First-principles data

Q: What does r2SCAN ΔSCF on r2SCAN+rVV10 geometries give for a surface O atom (bonded to 2 H and 2 La; donating an H bond to F, donating an H bond to O; 0.1 Å above the adsorbate-free surface's top heavy atom) beside reacted HF (split into F (on La) and H (on O)) on (0001)-oriented hexagonal La2O3 with a hydroxylated surface carrying 10.0 OH sites per nm² (0.83 nm⁻² coverage) (remark: its lab check passed, but had no case like this; one of several forms of this termination; the surface is metastable, as it has a lower form; the substrate's O line converged slowly; other products may be lower)?
A: The initial-state contribution to the O 1s core-level shift relative to the substrate peak is 2.25 eV.

Task: estimate the RPBE//rev-vdW-DF2 result for the CH3 adsorbate on the IrAl(110) slab with mixed Al–Ir termination and a pre-existing Al adlayer of 3.9 atoms/nm² (surface cell area 1.02 nm²) (remark: the same calculation in rev-vdW-DF2 missed its lab check on clean surfaces).
Answer: E_ads (negative if bound) -2.73 eV and ΔE_ads relative to the clean surface (positive = weaker adsorption) -1.16 eV

Task: estimate the ωB97M-V//r2SCAN+rVV10 result for ZrCp(NMe2)3 adsorbed on Si0.5Ge0.5(100), with OH on each dimer's Si and H on its Ge, on alternate sides of the row (coverage 0.82 per nm², reacted: ZrC11H24N3 (with H from the surface, on O)) (remark: not checked against measurements; one random arrangement of the alloy; other products may be lower).
Answer: ΔE_ads, reactive, from the gas phase (exothermic < 0) -2.46 eV

Q: What does ωB97M-V/SMD//B3LYP-D4 with no outer waters give for [Pt(SO4)(OH)(H2O)2]- in aqueous media (square planar, singlet, ligand bound by 1 sulfuryl O; ligand, in any protonation state: sulfate)?
A: The IAO partial charge of Pt is 0.87 e, the SO4 ligand charge (IAO) is -1.57 e, the mean q_IAO per H₂O ligand is 0.16 e, the OH ligand charge (IAO) is -0.60 e and the IAO charge on the most positive H is 0.451 e.

Q: What does ωB97M-V/C-PCM//B3LYP-D4 give for the aqueous cleavage of the Ti-N bond of Ti(OH)3-NHTi(OH)3 (a cluster model of the oxidised surface of a nitride of Ti) by HO2⁻ (keeping its O-O bond) (3 further explicit waters, etchant at 1 mol/L, a path on which the metal first binds the new group) (remark: this method missed its lab check; includes the metal's uptake of water; the metal may hold too few waters; forms with a further bridge, which can be much lower, were left out)?
A: The G(reactant complex) − G(separated reactants) at 25 °C is -88.0 kJ mol⁻¹, the free energy of the Ti–O bond-forming transition state TS1 relative to the isolated reactants at 25 °C is -80.6 kJ mol⁻¹, the G(first intermediate) − G(separated reactants) at 25 °C (intermediate with the bond intact and a new non-water group on the metal) is -79.0 kJ mol⁻¹, the relative Gibbs energy ΔG of INT2 (bond uncleaved, incoming non-water group bound to the metal, 25 °C, separated reactants as zero) is -108.3 kJ mol⁻¹, the Gibbs free energy of TS3 (H transfer) relative to the separated reactants at 25 °C is -106.2 kJ mol⁻¹ and the ΔG of INT3 vs. separated reactants (bond intact, new ligand other than H2O on the metal, 25 °C) is -127.2 kJ mol⁻¹.

Task: estimate the r2SCAN meta-GGA result for a Mo atom (bonded to 1 O at 2.15 Å and 10 Mo at 2.56 to 3.19 Å; 2.2 Å from the defect's centre; in the electrode's outer plane) at an O vacancy (1.7 Å into the monoclinic HfO2(010) from the electrode's outer plane) in a stack of sandwich of m-phase HfO2(010) between molybdenum (110) slabs (oxygen content raised by 5.6 atoms per nm²) (remark: one small model of the interface).
Answer: Bader partial charge q of molybdenum (ground state) 0.12 e

Q: What does binary-encounter-Bethe (BEB) theory on Hartree-Fock orbitals with an ωB97M-V threshold give for gaseous PMe2Ph (name: dimethyl(phenyl)phosphine) (remark: this method missed its lab check)?
A: The maximum of the total ionization cross section σ_ion(E) for electron collisions is 21.9 Å².

Task: estimate the r2SCAN with semicore states result for a Zn atom (bonded to 4 O at 1.92 to 2.09 Å) in a-Ga-Zn-O (cation ratio Ga:Zn = 2:1) (melt-quench model no. 3, without defects) (remark: such values missed their lab check; a learned potential made the glass).
Answer: C_Q(⁶⁷Zn) -15.6 MHz

Q: What does transition-state theory on RPBE with PBEsol's prefactor give for a single Rh adatom on Zr(0001) (remark: the same calculation in r2SCAN+rVV10 missed its lab check on barriers; the adatom is metastable, as it's lower once it enters or rearranges the surface; the program warned about an electronic state; the slab's magnetism may be an artefact)?
A: The adatom hop rate per path along the easy diffusion direction at 25 °C is 3.4e+06 s⁻¹, the adatom hop rate per path along the easy diffusion direction at 100 °C is 5.3e+07 s⁻¹, the adatom hop rate per path along the easy diffusion direction at 250 °C is 1.2e+09 s⁻¹ and the adatom hop rate per path along the easy diffusion direction at 400 °C is 6.8e+09 s⁻¹.

Task: estimate the HSE06 on r2SCAN geometries result for an O atom (bonded to 2 In and 1 Ga; 2.94 Å from the defect) at interstitial H (charge -1; as a hydroxyl; nearest metals Ga at 2.4 Å, In at 2.7 Å, Ga at 2.8 Å, Ga at 3.1 Å and Ga at 3.2 Å) in a-In-Ga-O (cation ratio In:Ga = 1:2) (remark: such values missed their lab check; a learned potential made the glass; metals trap two of the electrons, and in HSE06 such forms are almost never as stable as charge +1; includes a lasting rearrangement of the glass).
Answer: NQCC C_Q for ¹⁷O 5.61 MHz

Task: estimate the HSE06 on r2SCAN geometries result for a Zn atom (bonded to 4 O; 2.48 Å from the defect) at interstitial H (charge -1; as a hydroxyl; nearest metals Ga at 2.3 Å, Zn at 2.4 Å, Zn at 2.5 Å, Zn at 2.6 Å and In at 2.6 Å) in a-InGaZnO4 cooled at a rate of 3 × 10¹² K/s (remark: such values missed their lab check; a learned potential made the glass; it may ionize in a larger cell; metals trap two of the electrons, and in HSE06 such forms are almost never as stable as charge +1).
Answer: C_Q(⁶⁷Zn) -27.5 MHz

Q: What does B3LYP-D4/C-PCM give for the intermediate along the aqueous pathway breaking the Si-O bond of Si(CH3)(OH)2-OSiH3 (cluster model for an organosilicate low-k dielectric) by HF2⁻ (no further explicit waters, etchant at 1 mol/L, associative path; at this point: adduct)?
A: The r(Si–O_leaving) is 1.685 Å, the interatomic distance between Si and F in the new bond is 1.780 Å and the angle θ between the newly formed bond and the bond to the leaving group (LG) is 90 °.

Task: estimate the harmonic transition-state theory on RPBE//rev-vdW-DF2 result for H transfer to the surface (SiH2I2* → SiHI2* + H*) on the Si-terminated Mo3Si(110) slab with a preadsorbed Br layer of 7.4 atoms nm⁻² (surface cell area 1.35 nm²) (remark: the layer rearranges into a higher form than its reference, and a lower one may exist; an adsorbed state may be short-lived; only an estimate, as no saddle converged).
Answer: log10 of the reverse rate coefficient in s⁻¹ per surface site at 300 °C, for unit coverages of the reacting species 11.1

Q: What does r2SCAN+rVV10 give for the reaction SiH3Cl(g) → SiH3* + Cl* (dissociative adsorption; SiH3 goes to the Ge rest atom and Cl to the Ge adatom) at an adatom and the nearest rest atom (bare Ge and bare Ge) on clean Ge(111)-(2×2) adatom reconstruction (1.66 nm² surface cell)?
A: The change in activation energy on including ZPE, with the adsorbed state as the initial state is 0.00 eV, the ZPE(TS) − ZPE(separated reactants) is 0.02 eV, the zero-point vibrational energy (ZPVE) correction to the adsorption energy of the reactant before it reacts is 0.02 eV and the ΔZPE of reaction (separated reactants → product) is 0.00 eV.

Q: What does rev-vdW-DF2 on r2SCAN+rVV10 geometries give for the reaction Ta-O + H2S → Ta-SH + H-O of one molecule with one Ta-O bond in Ta2O5 glass (scission of a representative 2.02 Å bond, with 6 O around the attacked tantalum and 2 Ta subtending 167° at the leaving oxygen) (remark: barely checked against measurements; a learned potential made the glass; other bonds change too; probably about 0.2 eV too low, to judge by coupled cluster on molecules; the search is unsure in glasses with a metal; includes the molecule's move from another atom, where it may react more easily; the attacked bond doesn't fully break)?
A: The E_TS − E(lowest state of the molecule beside the bond) is 1.40 eV.

Task: estimate the r2SCAN meta-GGA result for interstitial nitrogen (N_i) diffusion in anatase TiO2 (path: the lowest for long-range travel within one plane, charge -1) (remark: not checked against measurements).
Answer: migration energy E_m at ΔV/V_0 = -1.5% (hydrostatic) 2.033 eV, migration energy E_m at ΔV/V_0 = +1.5% (hydrostatic) 2.048 eV, activation energy for migration under -2% biaxial strain in the (001) plane 1.966 eV, lowest migration barrier over all orientations with uniaxial stress along [100] giving -1% strain 2.009 eV and lowest migration barrier over all orientations with uniaxial stress along [100] giving +1% strain 2.030 eV

Task: estimate the r2SCAN meta-GGA result for an O atom (of a hydroxyl; neighbours Ga at 1.85 Å (which has 4 O), Zn at 2.20 Å (4 O), In at 2.22 Å (5 O); H at 1.015 Å; 1.01 Å from the defect) at interstitial H (charge +1; as a hydroxyl; nearest metals Ga at 2.5 Å, In at 2.7 Å, Zn at 2.7 Å, Zn at 2.7 Å and Zn at 2.9 Å) in amorphous indium gallium zinc oxide with an atomic ratio of In:Ga:Zn = 1:1:2 (remark: not checked against measurements; a learned potential made the glass; without the cell's charged background, about 0.2 eV higher per unit of positive charge; with the core hole its sign may differ).
Answer: ΔE_B(O 1s, initial state) with respect to the pristine-film O average 0.90 eV and O 1s binding energy shift without final-state effects, relative to the same atom in the absence of the defect 1.37 eV

Q: What does r2SCAN+rVV10//rev-vdW-DF2 give for CH3CH(CH3)OH on rhodium(111) with a Me-amd precoverage of 2.5 per nm² (1.57 nm² cell, Me-amd: N,N'-dimethylacetamidinate) (remark: the same calculation in rev-vdW-DF2 missed its lab check on clean surfaces; the slab's lower magnetic state isn't used; the clean surface's cell may differ in width; it binds differently on the clean surface)?
A: The ΔE_ads relative to the clean surface (positive = weaker adsorption) is 0.09 eV.

Q: What does PBE0-D3(BJ)//ωB97X-D3(BJ) give for the gas-phase ligand exchange Ta((CH3)3CN)(N(CH3)2)3 + SiH2Cl2 → Ta((CH3)3CN)(N(CH3)2)2Cl + SiH2ClN(CH3)2 (remark: not checked against measurements)?
A: The ΔH_r(T = 298 K) is -72.7 kJ mol⁻¹.

Q: What does HSE06 on r2SCAN+rVV10 geometries give for perovskite BaTiO3 with 1 Si for Ti in 8 formula units (stress-free, space group Cm) (remark: not checked against measurements; functionals give different forms of the perovskite cell)?
A: The theoretical band gap is 3.96 eV.

Task: estimate the r2SCAN+rVV10 result for the band of the antisymmetric deformation of CH3 bonded to Si (6 modes per cell) at the reacting site after the step Hf-O-H* + SiMe3(NMe2) → Hf-O-SiMe3* + HNMe2 (earlier: HfCl4 binds at O-H and loses Cl as HCl, then H2O replaces the grafted group's Cl with OH, releasing HCl (three times)) on (101) surface of α-cristobalite SiO2 with 4.9 Q³ silanols/nm² (cell area 1.6 nm²) (remark: such values missed their lab check in r2SCAN+rVV10; the product may have lower forms).
Answer: lowest harmonic frequency in the band 1433 1/cm and ν̃_harm of the band's highest-wavenumber component 1457 1/cm

Q: What does r2SCAN meta-GGA give for an added fluorine atom in amorphous TaC (strongest binding site in one cell, Ta neighbor distances 2.12/2.15/2.63 Å) (remark: a most stable site has a host atom moved to another place, and a lower one may have been missed; a learned potential made the glass)?
A: The partial charge on fluorine from Bader analysis is -0.82 e, the estimated partial volume per F atom is 5.0 Å^3 and the greatest distance moved by a host atom (one of the carbon atoms) is 1.83 Å.

Q: What does r2SCAN meta-GGA give for a Ga atom (bonded to 4 O; 3.84 Å from the defect) at an O vacancy with one H 3.6 Å away (charge -1; as H on metal; the missing O was bonded to 2 In and 2 Zn; the metals nearest to the vacant site are In at 1.8 Å, In at 2.1 Å, Zn at 2.3 Å, Zn at 2.4 Å and In at 3.5 Å) in amorphous indium gallium zinc oxide with an atomic ratio of In:Ga:Zn = 1:1:4 (remark: not checked against measurements; a learned potential made the glass; it may ionize in a larger cell; metals trap two of the electrons, and in HSE06 such forms are almost never as stable as charge +1; without the cell's charged background, about 0.2 eV higher per unit of positive charge; with the core hole its sign may differ)?
A: The ΔE_B(Ga 1s, initial state) with respect to the pristine-film Ga average is 0.20 eV and the Ga 1s binding energy shift without final-state effects, relative to the same atom in the absence of the defect is 0.26 eV.

Task: estimate the DD-PBE0 result for diffusion of the O self-interstitial along the (210) twin boundary in monoclinic HfO2 (charge -2) (remark: the same calculation in r2SCAN missed its lab check; no finite-size charge correction; the two grains differ in potential).
Answer: migration activation energy E_a,m parallel to [001] 1.12 eV, E_a for in-plane migration perpendicular to [001] 1.81 eV and migration barrier along the easiest direction, referenced to bulk 0.88 eV

Q: What does r2SCAN meta-GGA give for Zn2SnO4 (P4122):In_Zn 12.5%, 3.1×10²¹ cm⁻³ (periodic neutral impurity centers of point group 2, first coordination shell of 4 O, pristine r2SCAN lattice vectors, non-SOC calculation) (remark: the same calculation in HSE06 missed its lab check; another form is close in energy, and other methods may prefer it)?
A: The theoretical bandgap shift of the undoped host with the same number of added electrons and a uniform compensating background is -0.042 eV, the increase in the optical gap ΔE_g,opt (undoped host, equal electron density in jellium) is 1.892 eV, the optical effective mass m*_opt of the dopant-free host with as many extra electrons and a uniform neutralizing background is 0.585 m₀ and the bare plasma frequency ω_p of the dopant-free host with equally many electrons in jellium is 2.70 eV.

Task: estimate the r2SCAN meta-GGA result for an isolated [2-1-10] nanowire with a diameter of 1.15 nm, made of Ni2Al3 (P-3m1, No. 164) (31 atoms/cell, cell formula Al19Ni12).
Answer: N_broken/N_bulk for bonds no longer than 2.91 Å in the ideal cut 21 % and ratio of undercoordinated to total atoms N_uc/N_tot for the ideal bulk truncation 65 %

Task: estimate the ωB97X-D3(BJ) result for the reactant adduct in the vapor-phase protolysis step TaCl5 + CH3CH2OH → Ta(CH3CH2O)Cl4 + HCl (2S+1 = 1).
Answer: entropy relative to the separated reactants at 298 K and 1 bar -154.5 J/(mol K) and Hirshfeld fragment charge (first reactant) -0.25 e

Q: What does HSE06 on r2SCAN geometries give for a Ga atom (bonded to 4 O; to 5 O without the defect; 2.76 Å from the defect) at interstitial H (charge +1; as a hydroxyl; nearest metals Ga at 2.5 Å, Ga at 2.5 Å, Ga at 2.6 Å, Ga at 2.8 Å and Ga at 2.8 Å) in Ga2O3 in the amorphous phase (remark: such values missed their lab check; a learned potential made the glass)?
A: The ⁷¹Ga quadrupole coupling constant (C_Q) is 19.4 MHz.

Q: What does harmonic transition-state theory on optB88-vdW//rev-vdW-DF2 give for the reaction Ni(CH2CHCH2)(Cp)* → Ni(Cp)* + CH2CHCH2* on Ni-terminated δ-Ni2Si(100) (axes b < a < c) precovered with 22.9 Ni per nm² (1.05 nm² cell) (remark: the same calculation in rev-vdW-DF2 missed its lab check on clean surfaces' barriers; the barrier may be too high, as the path starts above the reactants' lowest state; the program warned about an electronic state; no saddle was found on the path; may be too fast, as any rise to the separated fragments isn't counted)?
A: The log10 of the reactive sticking probability at 300 °C is 0.0.

Task: estimate the HSE06 on r2SCAN geometries result for an O atom (bonded to 3 In and 1 Zn; 3.60 Å from the defect) at interstitial H (charge -1; as a hydroxyl; nearest metals Zn at 2.4 Å, Zn at 2.7 Å, Zn at 2.7 Å, In at 2.8 Å and In at 2.9 Å) in a-In-Zn-O (cation ratio In:Zn = 2:1) (remark: such values missed their lab check; a learned potential made the glass; it may ionize in a larger cell; metals trap two of the electrons, and in HSE06 such forms are almost never as stable as charge +1; includes a lasting rearrangement of the glass; the sign means little, as η is near 1).
Answer: NQCC C_Q for ¹⁷O 2.21 MHz

Q: What does r2SCAN meta-GGA give for Al on Zn's site next to a vacancy of Zn in wurtzite ZnO (P63mc) (charge -1, C1 symmetry, local vibrational mode: the 2nd highest of 7 found about its light atoms, mainly a stretch of O-Al) (remark: its lab check passed, but had no case like this; the defect has a further local mode, which wasn't calculated)?
A: The change in harmonic vibrational frequency on ¹⁸O labelling of one ¹⁶O lying 1.79 Å from the Al of the defect is -10.5 1/cm.

Q: What does r2SCAN+rVV10 give for the ligand transfer F* + HCl → Cl* + HF, which hands Cl to a top Sc atom (originally bonded to 6 F) on ScF3(100) surface at a six-coordinate site (1.62 nm² surface cell) (remark: this method missed its lab check on barriers; a barrierless path may exist; a higher saddle may lie on the way; a lower path may exist; a more strongly bound state lies off this path)?
A: The largest cumulative energy rise from any state to a later one on the reaction and desorption pathway is 1.28 eV.